Formula	Case	Method	Remark	(+2/+1) charge transition level above the VBM of 4H-SiC [eV]	(+1/0) charge transition level above the VBM of 4H-SiC [eV]	(0/-1) charge transition level above the VBM of 4H-SiC [eV]	(-1/-2) charge transition level above the VBM of 4H-SiC [eV]
V on Si's site with added H near the interface of nitrided SiO2 on the polar faces of 4H-SiC	d = 3.1 Å into 4H-SiC, interface 1, 4H-SiC (0001) (Si face)/nitrided SiO2	HISS	one site in one model; not checked against measurements	0.60	1.30	2.91	2.46